At the r²SCAN+rVV10 level, Ba3Au3As2 [Cmcm] shows a resistivity × MFP, worst axis of 337 ×10⁻¹⁶ Ω m². At the r2SCAN meta-GGA level, NbWNi6 [Pmm2] shows a resistivity × MFP, worst axis of 26.3 ×10⁻¹⁶ Ω m². At the r2SCAN meta-GGA level, Sr2Pd2Ga [C2/c] shows a NN Pd–Ga separation of 2.58 Å and a NN Sr–Pd separation of 3.15 Å. At the r²SCAN+rVV10 level, AuSbTe [P3m1] shows a calculated bandgap of 0.00 eV. At the HSE06 hybrid DFT level, Ba6AsSe2I3 [C2/m] shows a calculated E_gap with SO coupling of 0.00 eV. At the r2SCAN meta-GGA level, NdGaO3 [Pnma] shows a Vzz(Ga) of 0.73 ×10²¹ V/m², a (Vxx − Vyy)/Vzz at the Ga site of 0.97, a magnitude of CQ(Ga) of 3.02 MHz and a highest NQR transition frequency for Ga of 1.73 MHz. According to r2SCAN meta-GGA, BaMg2Ag4Al [R-3m] has an interband part of Im ε(ω) at a photon energy of 0.5 eV of 59, an interband part of Im ε(ω) at a photon energy of 0.75 eV of 35, an interband part of Im ε(ω) at a photon energy of 1 eV of 29, an interband part of Im ε(ω) at a photon energy of 1.25 eV of 22, an interband part of Im ε(ω) at a photon energy of 1.5 eV of 19 and an interband part of Im ε(ω) at a photon energy of 2 eV of 12. At the r2SCAN meta-GGA level, MgZn4Ge [F-43m] shows an absorption cross section per unit volume of a small sphere in water from 400 to 700 nm of 5.4 μm²/μm³ and an absorption cross section per unit volume of a small sphere in water from 700 to 1350 nm of 1.5 μm²/μm³.